Simulation summary

| compound | system | functional | remark | polar displacement of the metals along the metal-oxygen chain axis [Å] |
|---|---|---|---|---|
| an NbOI2-type monolayer of NbOI2 | at -1% biaxial strain, relaxed from a polar start | r²SCAN | the same calculation in r2SCAN+rVV10 missed its lab check | 0.089 |